Computed values

* tetragonal Ti9ZnIn2 (space group P4/mmm): DFT (r2SCAN) width of hyperbolic range 0.00 eV, mean interband ε2 from 800 to 2500 nm 31
* triclinic La4Co3FeO12 (space group P-1): r²SCAN+U shifted to the HSE06 gap refractive index at long wavelengths 2.39, electronic permittivity 5.73, refractive index at 589 nm 2.54, birefringence at long wavelengths 0.102, birefringence at 589 nm 0.138, onset of direct absorption at 1 per μm 2.80 eV